DFT results

YCu3V4O12 in C2/m
functional: HSE06
calculated E<sub>g</sub>^dir: 0.81 eV

CaO<sub>8</sub>P<sub>2</sub>Pd in P-3, #147
functional: r2SCAN
average volume of calcium atoms by Bader partitioning: 12.8 Å^3
average volume of palladium atoms by Bader partitioning: 10.7 Å^3
average volume of phosphorus atoms by Bader partitioning: 2.8 Å^3
average volume of oxygen atoms by Bader partitioning: 13.5 Å^3

CsPaOsO6 in Imma, 189Os Mössbauer spectrum
functional: r2SCAN
Os isomer shift relative to a ¹⁸⁹Ir source: -0.95 mm/s

Mg<sub>3</sub>Ni<sub>7</sub>B<sub>2</sub> (magnesium nickel boride) in R-3m, #166
functional: r2SCAN
formation energy per atom: -0.30 eV atom⁻¹

NaCuPaS<sub>3</sub> (sodium copper protactinium sulfide) in Cmcm, #63
functional: r2SCAN
magnitude of the Cu quadrupole coupling constant: 3.32 MHz
frequency of the uppermost Cu NQR line: 1.68 MHz

ordered Sr<sub>0.5</sub>Ca<sub>0.5</sub>Au<sub>2</sub>Zn in R-3m, #166
functional: r2SCAN
energy width ΔE of the hyperbolic window: 0.00 eV
average interband contribution to Im(ε) in the 800–2500 nm range: 25

UTaO<sub>5</sub> (uranium tantalum oxide) in P222<sub>1</sub>, #17
functional: r2SCAN+U
absolute value of the spin moment μ<sub>S</sub> at the U site (SOC included): 0.80 μ_B

CaCr<sub>2</sub>O<sub>14</sub>P<sub>4</sub> in P1, #1
functional: r2SCAN+U
energy above the convex hull: 19 meV per atom
calculated density: 3.32 g/cm³

ThCu2P2 in P-3m1
functional: r2SCAN
average volume of thorium atoms by Bader partitioning: 20.8 Å^3
average volume of copper atoms by Bader partitioning: 13.5 Å^3
average volume of phosphorus atoms by Bader partitioning: 21.2 Å^3

RbPaN<sub>2</sub> (rubidium protactinium nitride) in R-3m, #166
functional: r2SCAN
average volume of rubidium atoms by Bader partitioning: 24.9 Å^3
average volume of protactinium atoms by Bader partitioning: 17.6 Å^3
average volume of nitrogen atoms by Bader partitioning: 16.6 Å^3

Rb<sub>2</sub>MnO<sub>3</sub> (rubidium manganese oxide) in Cmcm, #63
functional: r2SCAN+U
electron band mass: 3.90 m0

La-Fe-In compound LaFe<sub>2</sub>In in Pmma, #51
functional: r2SCAN
fractional change in magnetic moment per fractional change in volume: 0.60
bulk modulus of elasticity: 66.1 GPa

C<sub>16</sub>H<sub>20</sub>Gd<sub>2</sub>O<sub>20</sub>S<sub>2</sub> in P-1, #2
functional: r2SCAN+rVV10
C<sub>11</sub>: 45.9 GPa
C<sub>12</sub>: 21.6 GPa
C<sub>13</sub>: 13.8 GPa
C<sub>22</sub>: 68.7 GPa
C<sub>23</sub>: 22.3 GPa
C<sub>33</sub>: 44.6 GPa

La-Cu-In compound LaCuIn in P-62m, #189
functional: r2SCAN
shortest Cu–In distance: 2.80 Å
shortest La–Cu distance: 3.11 Å

Cr<sub>2</sub>GaC (chromium gallium carbide) in R-3m, #166
functional: r2SCAN
worst-axis resistivity scaling figure of merit ρ<sub>0</sub> × λ: 47.6 ×10⁻¹⁶ Ω m²

La<sub>2</sub>MgIr<sub>4</sub>As<sub>3</sub> (lanthanum magnesium iridium arsenide) in P-4m2, #115
functional: r2SCAN
formation energy per atom: -0.85 eV atom⁻¹

AlIrBr<sub>6</sub> (aluminum iridium bromide) in C2, #5
functional: HSE06
calculated E<sub>g</sub>^dir: 3.28 eV
bandgap calculated with spin–orbit coupling (SOC): 3.18 eV
calculated minimum direct band gap with spin-orbit coupling: 3.23 eV

IrSSb in P2<sub>1</sub>/c, #14
functional: r2SCAN
C<sub>11</sub>: 283 GPa
C<sub>12</sub>: 79.6 GPa
C<sub>13</sub>: 73.8 GPa
C<sub>22</sub>: 314 GPa
C<sub>23</sub>: 73.8 GPa
C<sub>33</sub>: 281 GPa

C16H11N3 in P-1
functional: HSE06
calculated E<sub>g</sub>^dir: 3.90 eV
bandgap calculated with spin–orbit coupling (SOC): 3.88 eV

AcAl(PO4)2 in C2/m
functional: r2SCAN
electron band mass: 0.58 m0

Ta2InB in P63/mmc
functional: r2SCAN
bulk elastic modulus: 169 GPa

Ca-La-Pd compound Ca<sub>2</sub>La<sub>3</sub>Pd<sub>2</sub> in C2/m, #12
functional: r2SCAN
La 5d orbital occupancy per atom: 2.3
occupied La 5d band center relative to the Fermi level: -1.47 eV
La 4f orbital occupancy per atom: 0.1
occupied La 4f band center relative to the Fermi level: -1.99 eV
Pd 4d orbital occupancy per atom: 9.3
occupied Pd 4d band center relative to the Fermi level: -3.48 eV

RbSrNbS<sub>4</sub> (rubidium strontium niobium sulfide) in P2<sub>1</sub>/m, #11
functional: r2SCAN+rVV10
effective mass of electrons along the crystallographic b axis: 0.72 m0
effective mass of electrons at an angle of 6° to [10−1]: 1.8 m0
effective mass of electrons at an angle of 21° to [101]: 3.5 m0

Sc-Mg-In compound ScMg<sub>3</sub>In in R3m, #160
functional: r2SCAN
cell volume per atom: 22.5 A^3/atom